CoPd4Ni2Cu (P4mm) by LDA -> magnetic moment per atom 0.6 μB/atom
Fe2Mn3Pt (P-3m1), (0001) in-plane biaxial strain of -1.2% by LDA -> magnetic moment per atom 1.8 μB/atom
Fe2Rh5Pt (I4/mmm), +3% biaxial strain in the (001) plane by TPSS -> magnetic moment per atom 1.0 μB/atom
Bi2FeScO6 (P4/mmm), using the Bi2FeAlO6 cell parameters by LDA -> magnetic moment per atom 0.1 μB/atom